[LDA] α-Ta2C (P-3m1, trigonal): density of electronic states g(E) within roughly 0.4 eV on either side of the Fermi level = 0.285 states/eV per atom
[r²SCAN] Mg5Pt6Al (Immm): atomic volume = 15 Å^3/atom
[WC] YRh2Ga2, (100) film, about 8 Å thick (on the ordered crystal's own axes), with Ge for the outermost Ga: calculated E_gap = 0.0 eV
[HSEsol] thoreaulite (Ta2SnO6), Sn-site vanadium, site fraction 1/4: calculated largest gap near EF = 2.280 eV, calculated electronic gap between occupied and empty levels = 2.280 eV, M_tot per cell = 3 μB, largest single-site spin moment (m_max) = 2.252 μB
[r²SCAN+SOC] Ca5Ag2Al (Fmmm), neutral Ag-on-Al antisite, 32-atom cell, from the pure elements (remark: doubtful: it includes the strain energy of another functional's geometry): defect formation energy = 0.0 eV
[SG4] Ag2BiSbSe4 (Imma, orthorhombic), (1 1 0)-oriented surface, 5.7 Å thick film: electron affinity χ = 3.5 eV
[PBEsol] TbPd2Ge2 (I4/mmm, tetragonal), (1 0 0)-oriented surface, 8.4 Å thick film: magnetic moment = 1.2 μB per atom
[PET-MAD-S 1.6+D3(BJ) (machine-learned potential)] Sb2Se2Te (C2/m, monoclinic): B0 = 37 GPa
[AM05] Zr4PtGa (P4/mcc, tetragonal) (remark: doubtful: it includes the strain energy of another functional's geometry): ΔEf = -0.6 eV/atom
[PBEsol] Ta4CoNiAl6 (P2/m, monoclinic): density of electronic states g(E) within roughly 0.4 eV on either side of the Fermi level = 0.691 states/eV per atom, mixing energy relative to Ta2NiAl3 and Ta2CoAl3 in the R-3m structure = 1.593 meV atom⁻¹
[optPBE-vdW] TiMnFePt (F-43m, cubic): magnetic moment = 1.2 μB per atom
[r²SCAN] double perovskite Sr2YSbO6, (0 1 0)-oriented surface, 8.8 Å thick film: ionization potential (IP) = 5.9 eV
[r²SCAN+D3(BJ)-ATM] Mg2HfTi3O10 (Cm, monoclinic), neutral Ti vacancy (site 3 of 3), relative to the pure elements, supercell of 48 atoms (remark: doubtful: it includes the strain energy of another functional's geometry): defect formation energy = 15.0 eV
[vdW-DF] Mg2TaN3, (100)-oriented slab, t_film ≈ 10 Å, surface ∥ parent {11-20}_hex, Zn replacing the outermost Mg: electron affinity χ = 3.3 eV
[r²SCAN] NbIrPb (F-43m): average electron effective mass = 0.26 m_e
[r²SCAN] NiO (R-3m, rhombohedral): largest single-site spin moment (m_max) = 1.592 μB; vs experiment: ordered moment = 1.8 μB (NaCl type, rhombohedrally distorted, for Ni)
[r²SCAN] LiYbCu2P2 (P-3m1, trigonal), neutral P antisite on the Cu site, relative to the pure elements, supercell of 24 atoms (remark: doubtful): defect formation energy = 1.9 eV
[PBEsol+DMFT] Ni6Zn2N (Fm-3m, cubic): largest paramagnetic-state d-shell local moment at long times = 0.073 μB, largest equal-time local magnetic moment of any d shell = 1.015 μB, QP mass enhancement = 1.502
[r²SCAN] ZrPd14Au (P4/mmm, tetragonal), neutral Pd vacancy (site 2 of 5), relative to the pure elements, supercell of 32 atoms: defect formation energy = 1.0 eV
[DD-r²SCANH] Sc2GaAl5N8 (Cm, monoclinic), neutral Al vacancy (site 4 of 4), 64-site supercell: calculated electronic gap between occupied and empty levels = 2.259 eV, M_tot per cell = 3 μB, largest single-site spin moment (m_max) = 0.581 μB
[r²SCAN] CsKNa2Te2 (P4mm, tetragonal), neutral Na vacancy, 24-site supercell (remark: doubtful): M_tot per cell = 0.999 μB
[PET-OMat-S (machine-learned potential)] Rh2Cu5NiPd4 (I4mm): transverse elastic wave velocity in the polycrystal = 2.282 km/s, Debye temperature from elastic constants = 321.7 K
[HSE06] T1-Mo5Si3, Si-site Sb (next to 8 Mo and 2 Si), site fraction 1/18 (remark: doubtful: it includes the strain energy of another functional's geometry): substitution energy = 3.2 eV
[PET-OMat-S (machine-learned potential)] MnPt4Fe5 (P4/m): ΔEf = -0.2 eV/atom
[HSE06] MgRu2Al3, (110)-oriented slab, ~9 Å thick, indexed on the ordered crystal's axes: work function = 4.4 eV
[r²SCAN] Ca3MgSO3 (Amm2): avg. distance from S to its 6 NNs = 2.588 Å
[PET-OMat-S (machine-learned potential)] In2GaTe2Se (I4mm, tetragonal), neutral Te antisite on the Ga site, relative to the pure elements, supercell of 30 atoms: defect formation energy = 0.3 eV
[PET-OMAD-S (machine-learned potential)] MgLu3Rh3Cu2 (Amm2, orthorhombic): ΔEf = -0.5 eV/atom
[AM05] Rb2ScAlF4Cl4 (I4/mmm, tetragonal) (remark: doubtful: it includes the strain energy of another functional's geometry): mixing energy relative to RbScF2Cl2 and RbAlF2Cl2 in the P4/mmm structure = -11.75 meV atom⁻¹
[HSE06] layered perovskite Rb2NiF4, Ni-site Cu, site fraction 1/4: calculated electronic gap between occupied and empty levels = 3.976 eV, M_tot per cell = 1 μB, largest single-site spin moment (m_max) = 1.785 μB
[HSEsol] Au3GeSb (P-1, triclinic), (0 1 0)-oriented surface, 12.4 Å thick film: calculated E_gap = 0.0 eV
[PBEsol] ScSe2, neutral Se vacancy (3-fold site) in a sheet, 36-site supercell: electron affinity χ = 4.4 eV